Calculated properties

Q: What does PBEsol+DMFT give for Zn substituting for Cu in LuCu2O4 in I41/a (1 in 8)?
A: The largest instantaneous moment of a d shell is 0.874 μB.

Q: What does PBEsol+DMFT give for the (11-20) surface of TiCo2Al2 in R3m (4.1 Å film)?
A: The largest instantaneous moment of a d shell is 1.666 μB.

Q: What does PBEsol+DMFT give for a Cd-on-Cu substitution (CdCu) (next to 3 Ag, 3 Co and 6 Cu) in CuAg2Co in P3m1, #156 (8.33% Cd)?
A: The largest instantaneous moment of a d shell is 1.841 μB.

Task: estimate the PBEsol+DMFT result for Se substituting for Cu in Ca2CuO3 in Immm (1 in 5).
Answer: largest instantaneous moment of a d shell 0.898 μB

Q: What does PBEsol+DMFT give for Co2TiP2 (11-20) in P-3m1, #164 (3.6 Å film)?
A: The largest instantaneous moment of a d shell is 1.609 μB.

Q: What does PBEsol+DMFT give for RuI3 in P6_3/mcm, #193?
A: The largest instantaneous moment of a d shell is 1.457 μB.